HSE06 predicts that the Ba–S complex (Ba_Hf–S_O) in monoclinic hafnium oxide (space group P2₁/c) (charge +1, spin 1/2, on the O site with 3 Hf at a mean 2.08 Å, about C1 symmetry, nucleus: O with 4 Hf at 2.12 to 2.29 Å and 1 O at 2.44 Å, 2.78 Å from the atom with the most spin) (remark: this charge is never the stable one) has a ¹⁷O isotropic hyperfine coupling constant of -4.02 MHz, a ¹⁷O dipolar hyperfine coupling T (A∥ = a_iso + 2T) of -2.19 MHz, a quadrupolar coupling constant χ of oxygen-17 of -1.25 MHz, a nuclear quadrupole coupling asymmetry η of 0.53, a N↑ − N↓ in the atom's Voronoi cell of 0.013 electrons and a s-orbital spin population in the atom's PAW sphere of 0.001 electrons.
DD-PBE0 on HSE06 geometries predicts that the Y–vacancy complex (Y_Hf–V_O) in HZO (space group Pc) (polar orthorhombic phase, Hf and Zr in alternate (001) planes, charge 0, spin 1/2, on the O site with 2 Hf and 1 Zr at a mean 2.11 Å, about C1 symmetry, nucleus: O with 2 Hf at 2.08 to 2.34 Å and 2 Zr at 2.17 to 2.22 Å, 2.22 Å from the atom with the most spin) has a ¹⁷O isotropic hyperfine coupling constant of -12.8 MHz, a ¹⁷O dipolar hyperfine coupling T (A∥ = a_iso + 2T) of -4.43 MHz and a N↑ − N↓ in the atom's Voronoi cell of 0.071 electrons.
r2SCAN on HSE06 geometries predicts that Co incorporated on the Al sublattice (Co_Al) in α-alumina (space group R3̄c) (charge +1, spin 1/2, about C3 symmetry, nucleus: O with 3 Al at 1.88 to 2.01 Å and 1 Co at 1.90 Å, 1.9 Å from the atom with the most spin, mean of 3 alike) (remark: in a test radical the isotropic part was over 25% off the all-electron value) has a ¹⁷O isotropic hyperfine coupling constant of 1.10 MHz and a ¹⁷O dipolar hyperfine coupling T (A∥ = a_iso + 2T) of 3.73 MHz.
DD-PBE0 on HSE06 geometries gives the F–Mg complex (F_O–Mg_Zr) in monoclinic zirconia (space group P2₁/c) (charge 0, spin 1/2, on the O site with 3 Zr at a mean 2.09 Å, about C1 symmetry, nucleus: O with 3 Zr at 2.05 to 2.21 Å, 2.66 Å from the atom with the most spin) (remark: this charge is never the stable one) a ¹⁷O isotropic hyperfine coupling constant of -12.6 MHz, a ¹⁷O dipolar hyperfine coupling T (A∥ = a_iso + 2T) of -11.1 MHz, a quadrupolar coupling constant χ of oxygen-17 of -1.45 MHz and a N↑ − N↓ in the atom's Voronoi cell of 0.064 electrons.
DD-PBE0 on HSE06 geometries gives the Al–Mg complex (Al_Ga–Mg_Ga) in monoclinic gallium oxide (charge +1, spin 1, on the Ga site with 6 O at a mean 2.00 Å and the Ga site with 6 O at a mean 2.00 Å, about C1 symmetry, nucleus: O with 2 Ga at 1.92 to 2.11 Å and 1 Mg at 2.14 Å, with the most spin) a ¹⁷O isotropic hyperfine coupling constant of -27.0 MHz, a ¹⁷O dipolar hyperfine coupling T (A∥ = a_iso + 2T) of -65.6 MHz, a quadrupolar coupling constant χ of oxygen-17 of -14.3 MHz and a N↑ − N↓ in the atom's Voronoi cell of 0.890 electrons.
DD-PBE0 on HSE06 geometries predicts that S on O's site next to a vacancy of Si in α-quartz SiO2 (space group P3221) (charge -1, spin 1/2, about C1 symmetry, nucleus: O with 2 Si at 1.61 to 1.80 Å, part of the defect, 2.74 Å from the atom with the most spin) (remark: this charge is never the stable one) has a ¹⁷O isotropic hyperfine coupling constant of 2.08 MHz, a ¹⁷O dipolar hyperfine coupling T (A∥ = a_iso + 2T) of -0.62 MHz, a quadrupolar coupling constant χ of oxygen-17 of -6.79 MHz and a N↑ − N↓ in the atom's Voronoi cell of 0.001 electrons.